hafnium(IV) oxide (No. 29), interstitial hydrogen, q = 0, S = 1/2, approximately C1 symmetry by r2SCAN on HSE06 geometries (remark: this charge is never the stable one; the electron may be partly the host's own) => N↑ − N↓ summed over all H atoms 0.27 electrons, N↑ − N↓ summed over all Hf atoms 0.39 electrons, N↑ − N↓ summed over all O atoms 0.33 electrons
α-quartz silicon(IV) oxide, hafnium at the silicon position next to interstitial hydrogen, q = 0, S = 1/2, approximately C1 symmetry by DFT-HSE06 (remark: this charge is never the stable one) => N↑ − N↓ summed over all H atoms 0.81 electrons, N↑ − N↓ summed over all Hf atoms 0.01 electrons, N↑ − N↓ summed over all O atoms 0.18 electrons, N↑ − N↓ summed over all Si atoms 0.00 electrons
beta-trisilicon tetranitride (No. 176), titanium at the silicon position next to interstitial hydrogen, spin-1/2 center with charge 0, near-Cs symmetry by DD-PBE0 on HSE06 geometries => N↑ − N↓ summed over all H atoms 0.01 electrons, N↑ − N↓ summed over all N atoms 0.07 electrons, N↑ − N↓ summed over all Si atoms 0.05 electrons, N↑ − N↓ summed over all Ti atoms 0.86 electrons